| Crystal | Space group | Theory | Result |
|---|---|---|---|
| Hf3S2Se3Te3Zr | Cm | r2SCAN+D3(BJ) | mean distance from S to its 3 nearest neighbours 2.546 Å; mean distance from Te to its 3 nearest neighbours 2.881 Å |
| Mo2O2S6VW | Cm | PBE+D3(BJ) | mean distance from S to its 3 nearest neighbours 2.386 Å; mean distance from O to its 3 nearest neighbours 2.027 Å |
| Ga2S2Se | Cc | GGA-PBEsol | mean distance from S to its 3 nearest neighbours 2.345 Å |
| Mo4S2Se3Te3 | Pm | rev-vdW-DF2 | mean distance from S to its 3 nearest neighbours 2.493 Å |
| As2S3 | C2/m | PBE+D3(BJ) | mean distance from S to its 3 nearest neighbours 2.499 Å |
| MoS2Se2W | Pm | r2SCAN+D3(BJ) | mean distance from S to its 3 nearest neighbours 2.403 Å |
| Ge2S3Sn2Te | Pm | rev-vdW-DF2 | mean distance from S to its 3 nearest neighbours 2.574 Å |
| I2SSb2Se | Pmc2_1 | PBE+D3(BJ) | mean distance from S to its 3 nearest neighbours 2.635 Å |
| MoSSe2TeW | Pm | r2SCAN+D3(BJ) | mean distance from S to its 3 nearest neighbours 2.412 Å; mean distance from Te to its 3 nearest neighbours 2.705 Å |